Calculated properties

crystal, symmetry, method, incompressibility [GPa]
OsSiTe, P21/c, r²SCAN+rVV10, 157
CuGa2AsS2, I-4m2, r²SCAN+rVV10, 83
MgBeBN, P-3m1, r2SCAN meta-GGA, 175
Ba4RuH10 (barium ruthenium hydride), Cmmm, r2SCAN meta-GGA, 36
Lu2TeS2, Immm, r²SCAN+rVV10, 55
Li4Al8Nb3VN16, P2_1, r2SCAN meta-GGA, 142
W2IrB6 (tungsten iridium boride), Cmcm, r2SCAN meta-GGA, 322
GaAlTe3 (gallium aluminum telluride), Cmc2_1, r2SCAN meta-GGA, 26